Calculated properties

| Compound | Case | Functional | Remark | Result |
|---|---|---|---|---|
| α-quartz SiO2(0001) with 9.7 geminal silanols per nm² | recoil ejection of Si(OH)2 from the surface, Si(OH)₂ launched as a whole along the outward normal, its Si having 2 bonds to surface O and lying 1.00 Å below the outermost atom, 1.44 nm² surface cell, T = 0 K | r2SCAN molecular dynamics | not checked against measurements; may be off, as the trajectory didn't conserve energy well | estimated outward kinetic energy Ek retained by SiO(OH)₂ after ejection by a recoil of 17.04 eV 0.17 eV |
| pristine Ru(0001) | S atom (in CH3S; bonded to C, and to 3 Ru of the surface) of reacted MeSH (split into CH3S (on Ru) and H (on Ru)), θ = 0.99 nm⁻² | r2SCAN+rVV10 | other products may be lower | d(S–C) 1.82 Å; smallest r(S–Ru) to a substrate atom 2.28 Å; d_max(S–Ru_surf) 2.29 Å; z − z(top heavy atom of the adsorbate-free surface) 1.7 Å |
| the gas-phase dissociative ionization e⁻ + Rh(C5Me5)(C2H4) → Rh(C2H4)⁺ + C5Me5 + 2 e⁻ | - | r2SCAN-D4//ωB97X-D3(BJ) | not checked against measurements | thermodynamic threshold (T = 0 K) 10.44 eV |
| co-substituted orthorhombic Hf₀.₅Zr₀.₅O₂ (space group Pbcn, No. 60) with 6.25% Ta occupancy of the cation sites and 3.12% N occupancy of the anion sites | stress-free, Hf₁₅Zr₁₅Ta₂O₆₂N₂ SQS supercell, one configuration | r2SCAN+rVV10 | - | effective CN of O 2.9; average length of bonds to O 2.085 Å; effective CN of N 2.6; average length of bonds to N 2.001 Å |